Simulation summary

BaNiO2 (space group Cmcm), temperature: 300 | Boltzmann equation in PET-MAD, on a structure that the potential relaxed and DFT didn't | average κL at 300 K (MLIP, BTE): 5.56 W/(m·K) | lattice thermal conductivity (LTC) along the highest-LTC direction, MLFF-based BTE, 300 K: 11.51 W/(m·K) | phonon thermal conductivity κph in the direction where it is lowest, from the Boltzmann equation with an ML potential at 300 K: 2.50 W/(m·K) | κL anisotropy (max/min) at 300 K from the phonon BTE with an ML potential: 4.61 | average lattice thermal conductivity without isotope scattering at 300 K from the Boltzmann transport equation with a machine-learned interatomic potential: 5.75 W/(m·K) | avg. phonon linewidth/frequency (300 K, BTE, ML potential): 2.2 %
KLaTe2 (space group P-3m1), element: K | r2SCAN+rVV10, harmonic | lowest zone-center optical phonon frequency (dispersion-corrected r2SCAN, negative if imaginary): 78 1/cm | r2SCAN wavenumber of the highest optical mode at Γ excluding the non-analytical term: 158 1/cm | minimum r2SCAN phonon frequency at cell-doubling zone-boundary points (negative if imaginary): 25 1/cm | largest imaginary phonon frequency (r2SCAN, given as negative, 0 if none): 0 1/cm | max. phonon freq. (r2SCAN): 167 1/cm | phonon DOS centroid (r2SCAN): 94 1/cm